Calculated properties

Compound; Symmetry; System; Functional; Remark; Energy of formation [eV/atom]; measured
hafnium titanium bismuth arsenide Hf₃TiBi₂As₂; P6̄m2; -; r2SCAN+SOC; doubtful: it includes the strain energy of another functional's geometry; -0.71; -
Al4AsP3S8Se8; C2; -; PET-OMat-S (machine-learned potential); -; -0.45; -
BiSrPO₆; P312; -; revTPSS; doubtful: it includes the strain energy of another functional's geometry; -1.80; -
LiBGeS4; I-4; -; GGA-PBEsol; -; -0.64; -
Nb2SC MAX phase; P63/mmc; -; MS2; -; -0.89; -
PtVSSe₃; P3m1; -; DFT-LDA; -; -0.55; -
Zn₃SeTe₂; Cc; -; PBEsol+D3(BJ); doubtful: it includes the strain energy of another functional's geometry; -0.39; -
Pt₂VSSe₅; P3m1; -; vdW-DF-cx; doubtful: it includes the strain energy of another functional's geometry; -0.47; -
zirconium silver silicide ZrAgSi; I4/mmm; -; OFR2; doubtful: it includes the strain energy of another functional's geometry; -0.51; -
Ca-Ga compound Ca₃Ga; P4/mmm; -; MS-B86bl; -; -0.21; -
K-Ca-Bi compound KCaBi; P4/nmm; -; GGA-PBEsol; -; -0.71; -
Hf-Pt-Cu-In compound HfPtCuIn; P4₂22; -; r²SCAN; -; -0.51; -
Li-Cu compound Li₇Cu; Cmmm; -; DFT-LDA; doubtful: it includes the strain energy of another functional's geometry; 0.02; -
PtHf₃S₆Se₂; C2/m; -; r2SCAN+rVV10; -; -1.41; -
hafnium titanium selenide HfTiSe₄; C2; -; r2SCAN+D3(BJ); -; -1.41; -
Ni-Cu compound Ni₂Cu; P2/m; -; GGA-PBEsol; -; 0.03; -
AgCN; P6mm; -; PBEsol+D3(BJ); doubtful: it relaxed to a cell whose proportions differ from the given one's by over 8%; 0.61; AgCN (R3m): formation enthalpy = 33.8 kcal/mol, or 0.489 eV/atom (298 K)
Sc-Ag-Al-Sn compound ScAgAlSn; Pmmm; -; r²SCAN; -; -0.37; -
barium gold phosphide BaAu₂P₂; I4/mmm; -; SOGGA; -; -0.50; -
lead molybdenum tungsten oxide Pb₂MoWO₈; I4̄; -; r²SCAN; -; -2.05; -
CaCoF5; C2/m; -; r²SCAN; -; -3.05; -
Ag₂TiF₆ (silver hexafluorotitanate); P3̄1m; -; PET-MAD-S 1.6+D3(BJ) (machine-learned potential); -; -2.59; -
GaIn₅P₂As₄; P4mm; -; HSE; doubtful: it includes the strain energy of another functional's geometry; -0.03; -
iron aluminum germanide Fe₆AlGe; P6̄m2; ferromagnetically ordered; optPBE-vdW; -; -0.12; -